Simulation summary

According to DFT-r2SCAN, In3Rh2Ca2 [C2/m, No. 12] has an elastic tensor component C44 of 67.7 GPa, an elastic tensor component C55 of 34.0 GPa, an elastic tensor component C66 of 24.4 GPa, an elastic tensor component C15 of 1.5 GPa, an elastic tensor component C25 of 8.2 GPa and an elastic tensor component C35 of 18.7 GPa.

At the r2SCAN+rVV10 level, C20H22N2O [P1] shows a distance between the nearest hydrogen and nitrogen atoms of 1.02 angstrom, a distance between the nearest carbon and hydrogen atoms of 1.08 angstrom, a distance between the nearest carbon and oxygen atoms of 1.25 angstrom, a distance between the nearest carbon and nitrogen atoms of 1.34 angstrom and a C–C nearest-neighbor distance of 1.37 angstrom.